GGA-PBEsol gives Zn5In2S8 [I-4m2] (+0.8% uniaxial strain along [110]) a volume of 21.1 Å³/atom.